Formula; Symmetry; System; Method; Remark; Result
cubic GaAs; F-43m; Zn_Ga at the ESF on the (111) plane, q = -1, with respect to the same defect in the bulk on the polar fault's low-energy side; r²SCAN (VASP); "not checked against measurements; uncertain by about 0.005 eV from the potential step across the fault"; "site energy (1.2 Å from the fault's middle towards the anion face, in cubic stacking) 0.015 eV; site energy (2.0 Å from the fault's middle towards the cation face, in hexagonal stacking) 0.008 eV; site energy (4.5 Å from the fault's middle towards the anion face, in hexagonal stacking) 0.005 eV; site energy (5.3 Å from the fault's middle towards the cation face, in cubic stacking) 0.015 eV; site energy (8.6 Å from the fault's middle towards the cation face, in cubic stacking) 0.004 eV"
cubic AlSb; F-43m; interstitial helium at an intrinsic stacking fault on the (111) plane, charge state 0, relative to its most stable bulk site; r²SCAN (VASP); not checked against measurements; site energy (12.9 Å from the fault's middle towards the cation face, beside 4 Sb) 0.187 eV
GaP; F-43m; Ti on Ga's site at the antiphase boundary on (110), after sliding sideways from the ideal structure, charge +1, relative to its site in the bulk; PBEsol on rescaled r²SCAN geometries (VASP); not checked against measurements; "site energy (0.9 Å from the fault's middle, beside 3 P and 1 Ga) 0.648 eV; site energy (2.9 Å from the fault's middle, beside 4 P) -0.072 eV"
cubic Ge; Fd-3m; Sn replacing Ge at the coherent twin interface with (111) twin plane, net charge 0, measured from its energy on the bulk site; r²SCAN (VASP); not checked against measurements; "site energy (1.2 Å from the fault's middle, in hexagonal stacking) -0.032 eV; site energy (2.1 Å from the fault's middle, in cubic stacking) -0.013 eV; site energy (4.5 Å from the fault's middle, in cubic stacking) 0.000 eV; site energy (5.3 Å from the fault's middle, in cubic stacking) 0.001 eV"
cubic Si; Fd-3m; interstitial palladium at a coherent (111) twin boundary, charge state 0, relative to its most stable bulk site; PBEsol on rescaled r²SCAN geometries (VASP); not checked against measurements; site energy (1.1 Å from the fault's middle, beside 6 Si) 0.009 eV
hexagonal SiC; P6_3mc; P_C at a triple Shockley stacking fault (3SSF) of type (5,3) on (0001), 4H polytype, Zhdanov notation read towards the Si face, charge state +1, referenced to its bulk cubic site on the lower-energy side of the polar fault; HSE06 on r²SCAN geometries (VASP); "not checked against measurements; uncertain by about 0.01 eV from the potential step across the fault"; "site energy (0.9 Å from the fault's middle towards the cation face, in cubic stacking) 0.228 eV; site energy (1.6 Å from the fault's middle towards the anion face, in cubic stacking) 0.166 eV; site energy (4.1 Å from the fault's middle towards the anion face, in cubic stacking) 0.100 eV"
Al; Fm-3m; Pb on Al's site at the intrinsic stacking fault on (111), relative to its site in the bulk; RPBE on rescaled r²SCAN geometries (VASP); not checked against measurements; "site energy (1.2 Å from the fault's middle, in hexagonal stacking) -0.135 eV; site energy (3.5 Å from the fault's middle, in cubic stacking) -0.023 eV"